Simulation summary

Crystal; Symmetry; Theory; Result
RhCoLaP2; I-4m2, tetragonal; r²SCAN; ρλ along the worst axis 19.2 ×10⁻¹⁶ Ω m²
Y2Cu2P3; C2/m; r²SCAN; ρλ along the worst axis 357 ×10⁻¹⁶ Ω m²
Pt2Cu5Ge; Pbam; r²SCAN; ρλ along the worst axis 14.8 ×10⁻¹⁶ Ω m²
MnScP; Pnma, orthorhombic; r²SCAN; "ρλ along the worst axis 68.9 ×10⁻¹⁶ Ω m²; spin polarization of the current -45 %"
YLaAsTe; R3m, rhombohedral; r2SCAN+rVV10; ρλ along the worst axis 29.1 ×10⁻¹⁶ Ω m²
RuZr3Sc3Te2; P-62m, hexagonal; r²SCAN; ρλ along the worst axis 84.4 ×10⁻¹⁶ Ω m²
Ir5W3; Cmmm, orthorhombic; r²SCAN; ρλ along the worst axis 11.0 ×10⁻¹⁶ Ω m²
Y2PtCuGa4; Amm2; r²SCAN; ρλ along the worst axis 36.9 ×10⁻¹⁶ Ω m²
ZrMn3; R-3m; r²SCAN; ρλ along the worst axis 43.5 ×10⁻¹⁶ Ω m²
PdRhZr4; P4/mcc, tetragonal; r²SCAN; ρλ along the worst axis 17.4 ×10⁻¹⁶ Ω m²
La2IrGa2; C2/m; r²SCAN; ρλ along the worst axis 22.9 ×10⁻¹⁶ Ω m²
Cu3PdY2; Fmmm, orthorhombic; r²SCAN; ρλ along the worst axis 15.8 ×10⁻¹⁶ Ω m²
GaNiMg14; Amm2, orthorhombic; r²SCAN; ρλ along the worst axis 16.6 ×10⁻¹⁶ Ω m²
GaNi3Nb2; Fmmm, orthorhombic; r²SCAN; ρλ along the worst axis 19.4 ×10⁻¹⁶ Ω m²
GaZn2Te4; I-42m, tetragonal; r2SCAN+rVV10; ρλ along the worst axis 25.6 ×10⁻¹⁶ Ω m²
V4MnRu3; P4/mmm; r²SCAN; "ρλ along the worst axis 13.3 ×10⁻¹⁶ Ω m²; spin polarization of the current 31 %"
Nb2FeSe4; C2/m, monoclinic; r²SCAN; ρλ along the worst axis 125 ×10⁻¹⁶ Ω m²
Sc6Si2PSe3; C2/m, monoclinic; r²SCAN; ρλ along the worst axis 38.1 ×10⁻¹⁶ Ω m²
Sr5Pt2Au; I4/mcm; r²SCAN; ρλ along the worst axis 35.9 ×10⁻¹⁶ Ω m²
AuAgTiZr; P4mm, tetragonal; r²SCAN; ρλ along the worst axis 24.9 ×10⁻¹⁶ Ω m²
CaSbTe2; P4/mmm, tetragonal; r2SCAN+rVV10; ρλ along the worst axis 14.6 ×10⁻¹⁶ Ω m²
Cu3Pt12Pd; P4/mmm, tetragonal; r²SCAN; ρλ along the worst axis 8.41 ×10⁻¹⁶ Ω m²
Ni7Ta3; P-1, triclinic; r²SCAN; ρλ along the worst axis 32.5 ×10⁻¹⁶ Ω m²
La2NiCuC; P4/mmm; r²SCAN; ρλ along the worst axis 16.6 ×10⁻¹⁶ Ω m²